[r2SCAN] a Si vacancy near the interface of HfSiO4 on Si(001), 8.6 Å into the Si from interface 1, the upper (001) face of Si against HfSiO4, at a site bonded to 4 Si (remark: one site in one model; one charge is only metastable; the defect moves or rebonds away from this site; not converged with the cell's size; the same calculation in HSE06 missed its lab check): -1/-2 trap level above the silicon valence band edge = 0.79 eV
[TASK] Si vacancy near the Si3N4/Si(111) interface, 4.6 Å on the Si side of interface 1, site bonded to 4 Si atoms (remark: one site in one model; one charge is only metastable; a nearby site is lower; a lower state of another sort isn't counted; the same calculation in HSE06 missed its lab check): +2/+1 trap level above the silicon valence band edge = -0.65 eV, +1/0 trap level above the silicon valence band edge = -0.30 eV
[TASK] near-interface Hf_Si in the HfO2/Si(001) system, 0.4 Å into amorphous HfO2 from interface 2 = lower (001) Si face against HfO2, 2 O + 2 Si coordinated site (remark: one site in one model; one charge is only metastable; includes a wider rearrangement of the stack; the same calculation in HSE06 missed its lab check): 0/-1 trap level above the silicon valence band edge = 1.44 eV
[TASK] N on Si's site with added H near the interface of Si4O5N2 on Si(001), 2.1 Å into the Si from interface 1 (remark: one site in one model; one charge is only metastable; the defect moves or rebonds away from this site; its rebonding leaves an atom further out short of a bond; its depth differs with its charge; the same calculation in HSE06 missed its lab check): -1/-2 trap level above the silicon valence band edge = 1.24 eV
[HSE06] missing O atom with added H near the SiO2/Si(001) interface (model 3), 0.3 Å deep in Si, measured from interface 1 (remark: one site in one model; a metastable level; this method missed its lab check): +1/0 trap level above the silicon valence band edge = 0.82 eV, 0/-1 trap level above the silicon valence band edge = 0.72 eV
[r2SCAN] Si2N2O/Si(001) interface with a nearby oxygen vacancy, a-Si2N2O side, 1.9 Å from interface 1, site with 2 Si nearest neighbors (remark: one site in one model; one charge is only metastable; the same calculation in HSE06 missed its lab check): +2/0 trap level above the silicon valence band edge = -1.04 eV, +1/0 trap level above the silicon valence band edge = -2.23 eV